Computed values

Task: estimate the BLYP result for LiIrIn2 (space group Fm-3m).
Answer: heat of formation -0.27 eV atom⁻¹

Q: What does PBE give for RuZr3N4 (space group I4/mmm)?
A: The heat of formation is -1.18 eV atom⁻¹.

Task: estimate the PBEsol result for anatase TiO2 (space group I41/amd).
Answer: heat of formation -3.11 eV atom⁻¹
Experiment gives it a formation enthalpy of -939.7 kJ/mol (anatase, 298 K).

Q: What does PET-OMAD-S (machine-learned potential) give for W7Nb (space group Pm-3)?
A: The heat of formation is 0.13 eV atom⁻¹.

Task: estimate the RPBE result for Mg2SiO4 (space group Fd-3m).
Answer: heat of formation -2.56 eV atom⁻¹
As measured, it has a formation enthalpy of -512 kcal/mol (spinel, 298 K).

Q: What does PBEsol give for defect chalcopyrite HgAl2Se4?
A: The heat of formation is -0.67 eV atom⁻¹.

Q: What does PET-OMat-S (machine-learned potential) give for BiH3 (space group Pm-3m)?
A: The heat of formation is 0.48 eV atom⁻¹.

Q: What does PET-MAD-S 1.6 (machine-learned potential) give for HfMo3N4 (space group P-6m2)?
A: The heat of formation is -0.67 eV atom⁻¹.

Task: estimate the r2SCAN result for Hf2TiC3 (space group P-3m1).
Answer: heat of formation -1.07 eV atom⁻¹

Q: What does LDA give for ScInGaN3 (space group P3m1) (remark: doubtful: it includes the strain energy of another functional's geometry)?
A: The heat of formation is -0.88 eV atom⁻¹.

Task: estimate the SevenNet-0 (machine-learned potential) result for TaWMo (space group I4mm).
Answer: heat of formation -0.22 eV atom⁻¹

Task: estimate the r2SCAN result for HfZr2NbN4 (space group P-6m2).
Answer: heat of formation -1.72 eV atom⁻¹